At the rev-vdW-DF2 level, NH2 adsorbed on Mo(110) precovered with 1.7 (Cp) per nm² (1.75 nm² cell) (remark: this method missed its lab check on clean surfaces; the clean surface's cell may differ in width) shows a ΔE_ads relative to the clean surface (positive = weaker adsorption) of 0.08 eV.
According to r²SCAN+rVV10//rev-vdW-DF2, CH3CH2OH on Ru(0001) at an initial Cp coverage of 1.9 nm⁻² (1.59 nm² cell) (remark: the same calculation in rev-vdW-DF2 missed its lab check on clean surfaces; the clean surface's cell may differ in width) has a ΔE_ads relative to the clean surface (positive = weaker adsorption) of 0.17 eV.